Calculated properties

Q: What does HISS give for the vacancy–Ge complex (V_O–Ge_Al) in corundum (aluminum oxide) (total spin moment of 0 μB in the +3 charge state and 1 μB in the +2 charge state, with a metastable structure in the +2 charge state) (remark: one charge is never the lowest (negative U); the pair isn't bound at some charges)?
A: The mass-weighted atomic displacement between the relaxed +3 and +2 charge states is 2.10 amu^½ Å and the ΔR_max between charge states +3 and +2 is 0.17 Å.

Q: What does DFT-r2SCAN give for S on O's site next to a vacancy of O in monoclinic HfO2 in P21/c (on the O site with 3 Hf neighbours at a mean 2.08 Å and the O site with 3 Hf neighbours at a mean 2.08 Å, net spin 1 μB at charge +3 and 0 μB at charge +2, in a metastable form at charge +2) (remark: it has rearranged away from the named sites; one charge is never the lowest (negative U))?
A: The mass-weighted atomic displacement between the relaxed +3 and +2 charge states is 2.67 amu^½ Å and the ΔR_max between charge states +3 and +2 is 0.22 Å.